Computed values

monoclinic SrAuSn in C2/m
functional: r2SCAN meta-GGA
DOS at E_F with SOC: 0.41 per eV per atom

orthorhombic La₂YbNiPt₂Pb₃ in Amm2
functional: r2SCAN meta-GGA
Yb-site μ_spin magnitude (incl. SOC): 0.16 μ_B

rhombohedral CsHgCo₂Br₈ in R3̄
functional: r²SCAN+U+rVV10
Br 4p PDOS per atom integrated over occupied states: 5.5
barycentre of the filled part of the Br 4p band referenced to the Fermi energy: -1.56 eV

tetragonal SmIr₂Si₂ in P4/nmm
functional: r2SCAN meta-GGA
remark: metallic, and in good metals electrons carry most of the heat
B/G ratio: 2.62
compressional wave velocity: 4.97 km/s
v_t: 2.50 km/s
v_m: 2.80 km/s
Debye temp.: 325 K
minimum lattice thermal conductivity: 0.84 W/(m·K)

monoclinic Mg₃Pd₇As₄ in C2/m
functional: r2SCAN meta-GGA
mean net atomic charge of Mg from Bader analysis: 1.62 e
mean net atomic charge of Pd from Bader analysis: -0.55 e
mean net atomic charge of As from Bader analysis: -0.24 e

Tl2WOF5 in I4mm
functional: HSE06 hybrid DFT
calculated smallest valence-to-conduction band separation at the same k-point: 2.98 eV

YPuS3 in Pnma
functional: r2SCAN meta-GGA
mean net atomic charge of Y from Bader analysis: 2.02 e
mean net atomic charge of Pu from Bader analysis: 1.82 e
mean net atomic charge of S from Bader analysis: -1.28 e

Sc4NiBi2 in I4/mcm
functional: r2SCAN meta-GGA
ratio of absorption cross-section to particle volume for a small sphere suspended in water at wavelengths of 400 to 700 nm: 13 μm²/μm³
ratio of absorption cross-section to particle volume for a small sphere suspended in water at wavelengths of 700 to 1350 nm: 4.9 μm²/μm³

monoclinic Ta₂RhS₆ in C2/m
functional: r²SCAN+rVV10
remark: metallic, and in good metals electrons carry most of the heat
B/G ratio: 1.63
compressional wave velocity: 3.81 km/s
v_t: 2.21 km/s
v_m: 2.45 km/s
Debye temp.: 273 K
minimum lattice thermal conductivity: 0.64 W/(m·K)

trigonal Y₆MgSi₂Se₁₄ in P3
functional: r2SCAN meta-GGA
Y 4d PDOS per atom integrated over occupied states: 1.7
Si 3p PDOS per atom integrated over occupied states: 2.3
Se 4p PDOS per atom integrated over occupied states: 4.7
DOS-weighted average of E − E_VBM over occupied Se 4p states: -2.20 eV

tetragonal MgPt₆Zn in P4/mmm
functional: r2SCAN meta-GGA
main component V_zz of the EFG tensor at Mg: 0.00 ×10²¹ V/m²
main component V_zz of the EFG tensor at Zn: 0.00 ×10²¹ V/m²

Mn2CuAl in P4mm
functional: r2SCAN meta-GGA
Mn 3d PDOS per atom integrated over occupied states: 5.7
barycentre of the filled part of the Mn 3d band referenced to the Fermi energy: -3.13 eV
Cu 3d PDOS per atom integrated over occupied states: 9.7
barycentre of the filled part of the Cu 3d band referenced to the Fermi energy: -3.74 eV
Al 3p PDOS per atom integrated over occupied states: 2.7
barycentre of the filled part of the Al 3p band referenced to the Fermi energy: -3.92 eV